{"compound": "quaternary Heusler TiFeCoAl", "system": "temperature: 300", "method": "DFT-HSE06", "lattice thermal conductivity in its best direction at 300 K by the Boltzmann equation in HSE06 [W/(m K)]": 91.26, "mean lattice thermal conductivity with one isotope of each element at 300 K by the Boltzmann equation in HSE06 [W/(m K)]": 109.16, "share of the heat-carrying phonons' scattering that is by four-phonon collisions at 300 K by the Boltzmann equation in HSE06 [%]": 7.0, "free path beyond which half of the heat is carried at 300 K by the Boltzmann equation in HSE06 [nm]": 77.9, "lattice thermal conductivity along a at 300 K by the Boltzmann equation in HSE06 [W/(m K)]": 91.26, "lattice thermal conductivity along b at 300 K by the Boltzmann equation in HSE06 [W/(m K)]": 91.26}
{"compound": "Sb₈Te₉", "space_group": "R3̄m, #166", "method": "DFT-r2SCAN", "formation energy [eV/atom]": -0.11}
{"compound": "Zr8O3N2", "space_group": "C2/m", "method": "DFT-r2SCAN", "bulk modulus [GPa]": 183}
{"compound": "CsPrS₂", "space_group": "R3̄m, #166", "method": "DFT-r2SCAN", "shear modulus [GPa]": 24, "Young's modulus [GPa]": 60}
{"compound": "wolframite-type NiMoO4", "space_group": "P2/c", "method": "r2SCAN+U with independent particles and r2SCAN+U's gap, at 589 nm", "birefringence at 589 nm, if that lies below the direct gap": 0.304, "refractive index at 589 nm, if that lies below the direct gap": 2.87}
{"compound": "GeNb₂O₆", "space_group": "C2/c, #15", "method": "DFT-r2SCAN", "formation energy [eV/atom]": -2.54}
{"compound": "Sr₂Au₆Ge₃ (101̄1)", "space_group": "P6̄2m, #189", "method": "DFT-r2SCAN", "surface energy [J/m2]": 0.81}
{"compound": "Cu₂MgSiTeS₃", "space_group": "Cm, #8", "method": "DFT-HSE06", "calculated least direct gap [eV]": 2.22}